Calculated properties

Mo-O bond breaking by H3PO4(aq) in MoO3 modeled as a MoO2(OH)-OMoO2OH cluster (2 further explicit waters, etchant at 1 mol/L, a path on which the metal first binds the new group) was studied in ωB97M-V/SMD//B3LYP-D4 (remark: this method missed its lab check; a lower path may exist; the metal has fewer neighbors than in many solids, so may react far more easily than its film; the metal may hold too few waters; ωB97M-V's barriers on metals are below measured ones; forms with a further bridge, which can be much lower, were left out), where its gas-phase electronic component of the free-energy barrier at 25 °C equals 48.4 kJ mol⁻¹, its solvation part of ΔG_act (continuum model, T = 25 °C) equals 3.9 kJ mol⁻¹, its ZPE correction to the activation free energy at 25 °C equals -11.5 kJ mol⁻¹, its thermal enthalpy component of the free energy barrier at 25 °C equals 2.7 kJ mol⁻¹ and its entropy term (-TΔS) of the free energy barrier at 25 °C equals -8.9 kJ mol⁻¹.
Within r2SCAN with HSE06 band edges, lithium at the indium position (LiIn) in Al3InP4 (space group P-43m) (an ordered alloy) (remark: a further charge may be stable) is found to have a highest thermodynamically stable charge state of 0.00 e and a lowest value of q among the stable charge states of -2 e.
The reaction N-H* + AlH3(NMe3) → N-AlH2(NMe3)* + H2 (first ligand exchange) on β-Si3N4(0001) slab with 6.0 NH2 and 6.0 NH surface sites per nm² (1.50 nm² cell) was studied in HSE06-D3(BJ)//r2SCAN+rVV10 with a ωB97M-V cluster correction (remark: not checked against measurements), where its E_ads before reaction (negative = bound) equals -0.88 eV, its net energy change from isolated reactants to isolated products equals -1.14 eV, its E(adsorbed products before desorption) − E(separated reactants) equals -1.20 eV and its energy of desorption of the volatile reaction product equals 0.06 eV.
Within ωB97M-V//ωB97X-D3(BJ), the gas-phase dissociation Nb(O)HEt2⁻ (rearranged) → Nb(O)Et2⁻ (rearranged) + H (remark: not checked against measurements; a ground state's spin is unsure) is found to have a ΔE of dissociation at 0 K of 3.15 eV.
a Ge dangling bond backed by two Si and one Ge near the interface of SiO2 on relaxed Si0.75Ge0.25(001) (0.9 Å into the Si0.75Ge0.25 from interface 1, total charge 0, reaction: Ge• + H2O → Ge-OH + H) was studied in DFT-r2SCAN (remark: one path at one site in one model; the released atom ends up bonded, not free; not checked against measurements), where its energy change from the isolated neutral dangling bond and gaseous H2O to the initial state equals 0.08 eV, its transition-state energy relative to the isolated neutral dangling bond and gas-phase H2O equals 0.88 eV and its energy of the reaction-path end point relative to the neutral dangling bond and H2O at infinite separation equals 0.18 eV.
Within PBEsol on r2SCAN geometries, yttrium at the titanium position (YTi) in titanium diboride (space group P6/mmm) (rich limits set by the pure elements or spontaneous vacancies, ignoring other compounds) (remark: not checked against measurements; may not be converged with the cell's size) is found to have a heat of solution of bulk yttrium at the Ti-rich limit of 2.84 eV and a heat of solution of bulk yttrium at the B-rich limit of -0.55 eV.
Within DFT-r2SCAN, ruthenium monosilicide (space group Pm-3m) (in uniaxial strain normal to (111), lateral lattice held) is found to have a deformation energy ΔE at 1.2% strain in tension of 2.0 meV/atom, a deformation energy ΔE at 3% strain in tension of 12.0 meV/atom and a deformation energy ΔE at 6% strain in tension of 44.5 meV/atom.
Within DFT-PBEsol, the band of the bend of OH bonded to two Hf (mixed with the Si-O stretch of O bonded to Hf and Si; the higher in wavenumber of 2 such; one mode per cell) at the reacting site after the step O-H* + SiMe3Cl → O-SiMe3* + HCl on hydroxylated monoclinic HfO2(-111) with terminal and bridging OH densities of 2.3 and 2.3 nm⁻² respectively (1.3 nm² cell) (remark: not checked against measurements; the product may have lower forms) is found to have a surface-normal component of the infrared intensity per cell of 30 km/mol.
Within PBEsol on HSE06 geometries, aluminum at the indium position next to molybdenum at the indium position (AlIn–MoIn) in cubic indium oxide (charge +2, spin 1/2, on the In site with 6 O at a mean 2.18 Å and the In site with 6 O at a mean 2.19 Å, about C1 symmetry, nucleus: In with 6 O at 2.15 to 2.42 Å, 3.43 Å from the atom with the most spin) (remark: rough, as it's sensitive to the k-mesh; the isotropic part lacks core polarization) is found to have a Fermi contact hyperfine parameter a of ¹¹⁵In of 38.5 MHz and a ¹¹⁵In dipolar hyperfine coupling T (A∥ = A_iso + 2T) of 0.73 MHz.
Within rev-vdW-DF2, solid Ca(C9H18N)2(tmeda) (C9H18N has SMILES CC1(C)CCCC(C)(C)[N-]1) (molecular crystal, space group C2/c, 2 formula units per primitive cell) is found to have a mass density of 1.095 g/cm³ and a cell edge length parallel to the unique axis of 10.443 Å.
Within DFT-r2SCAN, an O atom (bonded to 3 Ga; 2.72 Å from the defect) at an O vacancy (charge 0; the missing O was bonded to 3 Ga; nearest metals Ga at 1.4 Å, Ga at 1.8 Å, Ga at 2.2 Å, Ga at 2.8 Å and Ga at 3.0 Å) in amorphous form of Ga2O3 (remark: not checked against measurements; a learned potential made the glass; with the core hole its sign may differ) is found to have an initial-state oxygen 1s core-electron binding energy minus its mean value in the film without defects of 0.31 eV and an initial-state O 1s core-level shift (CLS) from the same atom's binding energy in the pristine structure of 0.03 eV.
Within PBEsol on r2SCAN geometries, Y interstitial in a-W2C (relaxed from the largest voids, mean over sites) (remark: the same calculation in r2SCAN missed its lab check; a learned potential made the glass; other atoms move most in some hops; single hops understate the barrier to diffusion) is found to have a lowest single-hop migration barrier of 3.32 eV and an insertion energy at the transition state of the easiest hop, with respect to bulk Y of 3.43 eV.